Simulation summary

crystal	space group	case	functional	remark	result
reaction Ni(iPr-dad)2* → Ni(iPr-dad)* + iPr-dad* on Ni/Si-terminated NiSi(111) precovered with 1.3 N(CH3)2 per nm²	-	1.54 nm² cell, iPr-dad: 1,4-diisopropyl-1,4-diazabutadiene	rev-vdW-DF2	this method missed its lab check on clean surfaces' barriers; the barrier may be too high, as the path starts above the reactants' lowest state; any barrier to entering the layer is left out; DFT didn't follow the whole path	apparent activation barrier, referenced to the gas-phase reactant -0.81 eV
a-InGaZnO$_{4}$ (6.9 OH/nm²)	-	C atom (bonded to 2 H, N and C; C-N 1.50 Å, C-C 1.52 Å; one of 2 alike) of intact adsorbed SiH2(NEt2)2, adsorbed at an areal density of 0.43/nm²	r2SCAN ΔSCF on r2SCAN+rVV10 geometries	its lab check passed, but had no case like this; one small patch, and a learned potential made the glass; the surface is metastable, as it has a lower form; at best metastable, as a reacted form is lower; a bond of the surface opens	binding energy E$_{b}$ of the carbon 1s level with respect to the vacuum level of the surface without adsorbates (calibrated to one measured line) 290.32 eV
4H-carborundum	-	(C$_{\mathrm{i}}$–Sc$_{\mathrm{Si}}$) defect complex, 4H polytype, charge 0, spin 1/2, on the quasi-cubic site of Si, about Cs symmetry, nucleus: Si with 4 C at 1.75 to 1.86 Å, 2.82 Å from the atom with the most spin	HSE06	-	integrated spin magnetization in the atom's Voronoi volume 0.055 electrons; atomic s spin population ρ$_{s}$ (PAW sphere) 0.010 electrons; l = 1 component of the spin population in the atom's PAW sphere 0.034 electrons; d-projected spin magnetization within the atom's PAW sphere 0.006 electrons
V (vanadium metal)	Im-3m, cubic	F$_{\mathrm{i}}$, lowest-energy site, F coordinated by 6 V, relative to gas-phase F$_{2}$	PBEsol on rescaled r2SCAN geometries	not checked against measurements; run without spin, though r2SCAN would give the crystal moments	solution energy without ZPE correction -2.04 eV; solution energy including r2SCAN zero-point energy -2.01 eV